Calculated properties

clean (100)-oriented TiN surface, reaction WCl5 → WCl4* + Cl*, supercell area of 1.16 nm² by r2SCAN+rVV10 => QTAIM charge of the reacting Ti atom at the transition state 1.77 e, QTAIM charge of the reacting W atom at the transition state 1.49 e, QTAIM charge of the reacting Cl atom at the transition state -0.67 e